Calculated properties

| compound | symmetry | system | theory | displacement d$_{max}$ of the most displaced host atom [Å] |
|---|---|---|---|---|
| BrFeO | P2/c, monoclinic | neutral point defect O$_{i}$, 24-atom cell | rVV10 | 1.024 |
| P$_{2}$Pt$_{2}$SrY | P$\bar{3}$m1, trigonal | neutral point defect B$_{i}$, 24-atom cell | r²SCAN | 0.445 |
| BiCaCu | Pnma, orthorhombic | neutral point defect V$_{Bi}$, 24-atom cell | GGA-PBEsol | 0.551 |
| C$_{2}$Ge$_{3}$Si$_{4}$Sn | Cm, monoclinic | neutral point defect C$_{i}$, 30-atom cell | r²SCAN | 0.964 |
| ordered Ge$_{0.6}$Si$_{0.4}$ | Imm2, orthorhombic | neutral point defect Ge$_{i}$, 30-atom cell | r²SCAN | 0.171 |
| Ni$_{14}$TaZn | P4/mmm, tetragonal | neutral point defect O$_{i}$, 32-atom cell | r²SCAN | 0.293 |
| Ba$_{2}$Ge$_{3}$Mg$_{6}$ | P31m, trigonal | neutral point defect N$_{i}$, 33-atom cell | r²SCAN | 0.266 |
| Al$_{3}$Ge$_{2}$La | P6$_{3}$/mmc, hexagonal | neutral point defect H$_{i}$, 48-atom cell | r²SCAN | 0.070 |
| HfPdSi | Pnma, orthorhombic | neutral point defect H$_{i}$, 24-atom cell | r²SCAN | 0.122 |
| Ti6NO2 | P-31m | neutral B interstitial, 27-atom cell | r²SCAN | 0.103 |
| CHf$_{2}$N$_{3}$Nb$_{2}$ | P2/m, monoclinic | neutral point defect B$_{i}$, 32-atom cell | r²SCAN | 1.458 |
| WOI3 | P42/mnm | neutral O interstitial, 40-atom cell | r²SCAN+rVV10 | 1.513 |
| CrNi$_{3}$S$_{4}$ | P$\bar{4}$3m, cubic | neutral point defect B$_{i}$, 32-atom cell | r²SCAN | 1.090 |
| Cl$_{6}$IrNaRb$_{2}$ | I4/m, tetragonal | neutral point defect Cl$_{i}$, 30-atom cell | GGA-PBEsol | 0.876 |
| Y4Ni3Bi8 | P-4m2 | neutral Ni interstitial, 30-atom cell | r²SCAN | 0.074 |
| CuHfMoTi | P4mm, tetragonal | neutral point defect V$_{Mo}$, 32-atom cell | r²SCAN | 0.061 |